Simulation summary

According to r2SCAN, Sc2CoNi3 (R-3m) has a saturation magnetisation μ_0M_s of 0.18 T and a spin polarization P at the Fermi energy of -16 %.

At the r2SCAN level, CaY3Mg6 (#11) shows a saturation magnetisation μ_0M_s of 0.031 T and a spin polarization P at the Fermi energy of 3 %.